Hf2SnN4 (space group Imma)
functional: r2SCAN meta-GGA
crystal density: 9.52 g/cc
ΔE vs. competing phases: 119 meV per atom
crystal binding energy relative to isolated atoms: 6.15 eV/atom

VCoB (space group Pnma, orthorhombic)
functional: DFT (PBEsol)
crystal density: 7.24 g/cc
ΔE vs. competing phases: 7 meV per atom
density of states at the Fermi level: 0.93 per eV per atom